Crystal; Symmetry; System; Functional; Result; measured
rhombohedral Mg4AuSn; No. 166; -; AM05; electronic DOS in a window of about ±0.4 eV centered on the Fermi energy 0.373 states/eV per atom; -
tetragonal Mg8Bi; No. 139; -; vdW-DF-C09; electronic DOS in a window of about ±0.4 eV centered on the Fermi energy 0.396 states/eV per atom; -
tetragonal CaTi2Ir3; No. 123; neutral vacancy on the calcium sublattice, supercell of 54 atoms; HISS; electronic DOS in a window of about ±0.4 eV centered on the Fermi energy 0.348 states/eV per atom; -
tetragonal MgAgBi; No. 129; germanium atom occupying a bismuth lattice site, site fraction 1/8; DFT-r2SCAN; electronic DOS in a window of about ±0.4 eV centered on the Fermi energy 0.207 states/eV per atom; -
TiAl2; Cmmm; Ru substituting for Ti, 1 in 12; DFT-PBEsol; electronic DOS in a window of about ±0.4 eV centered on the Fermi energy 0.516 states/eV per atom; -
CeNi2; Fd-3m; -; DFT-HSE06; electronic DOS in a window of about ±0.4 eV centered on the Fermi energy 1.108 states/eV per atom; -
orthorhombic Ba2LaPd4Sn3; No. 21; strontium atom occupying a barium lattice site, site fraction 1/6; DFT-r2SCAN; electronic DOS in a window of about ±0.4 eV centered on the Fermi energy 0.566 states/eV per atom; -
orthorhombic MnAl6; -; arsenic atom occupying a manganese lattice site, site fraction 1/4; optPBE-vdW; electronic DOS in a window of about ±0.4 eV centered on the Fermi energy 0.419 states/eV per atom; -
tetragonal TiAgAl2; No. 119; neutral vacancy on the silver sublattice, supercell of 36 atoms; DFT-PBEsol; electronic DOS in a window of about ±0.4 eV centered on the Fermi energy 0.820 states/eV per atom; -
L12 PdCu3; No. 221; -; DFT (LDA); electronic DOS in a window of about ±0.4 eV centered on the Fermi energy 0.391 states/eV per atom; -
cubic VPt3; No. 221; -; TM; "electronic DOS in a window of about ±0.4 eV centered on the Fermi energy 0.944 states/eV per atom; electron spin polarization in an energy window around EF 63.56 %; largest atomic spin magnetic moment 1.433 μB"; VPt3 (phase not stated): ordered moment = 1 μB (for V, 1.7 K, atomically ordered)
monoclinic YbCuAl2; No. 12; neutral vacancy on the copper sublattice (site 2 of 2), supercell of 36 atoms; HISS; electronic DOS in a window of about ±0.4 eV centered on the Fermi energy 0.333 states/eV per atom; -
trigonal Zr3TaW8; No. 156; -; DFT-HSE06; "electronic DOS in a window of about ±0.4 eV centered on the Fermi energy 0.380 states/eV per atom; energy relative to the composition-weighted average of TaW2 and ZrW2 in their P63/mmc forms -10.56 meV/atom"; -
tetragonal RuPt4; No. 87; neutral vacancy on the platinum sublattice, supercell of 30 atoms; DFT-PBEsol; electronic DOS in a window of about ±0.4 eV centered on the Fermi energy 1.296 states/eV per atom; -
LaAg3Al2; P6/mmm; In substituting for Al, 1 in 12; r2SCAN+D3(BJ); electronic DOS in a window of about ±0.4 eV centered on the Fermi energy 0.528 states/eV per atom; -
pyrite-type RuO2; -; -; AM05; electronic DOS in a window of about ±0.4 eV centered on the Fermi energy 0.541 states/eV per atom; -